Relaxed structures from a DFT study of the reaction AlH(CH3)2* → AlH(CH3)* + CH3* on Al-terminated Al3Ti(110) precovered with 10.0 Cl per nm²

They can include metastable forms and reference structures, such as a clean host or a free molecule. Learned potentials proposed many of the starting structures, and made any amorphous part.

A slab (Al66Cl14Ti18), relaxed in rev-vdW-DF2 with the first 48 atoms held:
98
Lattice="10.842 0 0 -2.7105 12.9145 0 0 0 27.5" pbc="T T F"
Al 1.355 2.152 6
Al 4.066 2.152 6
Al 6.776 2.152 6
Al 9.487 2.152 6
Al -1.355 6.457 6
Al 1.355 6.457 6
Al 4.066 6.457 6
Al 6.776 6.457 6
Al -1.355 10.762 6
Al 1.355 10.762 6
Al 4.066 10.762 6
Al 6.776 10.762 6
Al 0 0 7.355
Ti 2.711 0 7.355
Al 5.421 0 7.355
Ti 8.132 0 7.355
Ti 0 4.305 7.355
Al 2.71 4.305 7.355
Ti 5.421 4.305 7.355
Al 8.132 4.305 7.355
Al 0 8.61 7.355
Ti 2.711 8.61 7.355
Al 5.421 8.61 7.355
Ti 8.131 8.61 7.355
Al 1.355 2.152 8.71
Al 4.066 2.152 8.71
Al 6.776 2.152 8.71
Al 9.487 2.152 8.71
Al -1.355 6.457 8.71
Al 1.355 6.457 8.71
Al 4.066 6.457 8.71
Al 6.776 6.457 8.71
Al -1.355 10.762 8.71
Al 1.355 10.762 8.71
Al 4.066 10.762 8.71
Al 6.776 10.762 8.71
Ti 0 0 10.066
Al 2.711 0 10.066
Ti 5.421 0 10.066
Al 8.132 0 10.066
Al 0 4.305 10.066
Ti 2.71 4.305 10.066
Al 5.421 4.305 10.066
Ti 8.132 4.305 10.066
Ti 0 8.61 10.066
Al 2.711 8.61 10.066
Ti 5.421 8.61 10.066
Al 8.131 8.61 10.066
Al 1.342 6.464 11.318
Al 4.075 2.139 11.44
Al 6.752 2.148 11.428
Al 9.477 2.171 11.448
Al 4.09 6.44 11.366
Al -1.357 10.773 11.378
Al 6.778 10.764 11.354
Al 1.383 2.191 11.542
Al -1.352 6.488 11.466
Al 6.766 6.486 11.521
Al 1.349 10.742 11.486
Al 4.079 10.724 11.495
Ti 0.021 4.359 12.674
Al 0.041 8.546 12.716
Ti 2.736 8.563 12.727
Ti 5.415 12.855 12.747
Al -0.012 0.158 12.844
Ti 5.391 4.311 12.847
Al 8.015 4.377 12.85
Al 2.701 4.493 12.791
Al 5.442 8.588 12.798
Ti 8.178 8.647 12.774
Ti -0.03 12.867 12.844
Al 2.704 12.885 12.791
Al 3.336 2.239 13.996
Al 1.377 6.532 13.975
Al 6.817 10.696 13.996
Al -1.264 10.77 14.017
Al 6.989 2.044 14.09
Al 4.081 6.557 14.06
Cl 9.594 4.375 14.626
Al 4.29 11.481 14.704
Cl 2.581 9.795 14.89
Al 9.123 0.58 14.972
Al 1.244 12.155 15.042
Cl 7.834 7.495 15.067
Al -0.838 8.115 15.098
Al 1.549 0.602 15.213
Al 6.267 5.4 15.245
Cl 5.085 2.712 15.466
Cl 1.697 2.818 15.807
Cl 5.762 10.195 16.063
Cl 0.471 6.673 16.225
Cl 8.121 2.06 16.312
Cl 4.467 6.655 16.318
Cl -0.873 9.779 16.521
Cl 3.178 12.388 16.489
Cl 7.899 12.913 16.599
Cl 0.188 12.847 17.018
Cl 7.209 5 17.129
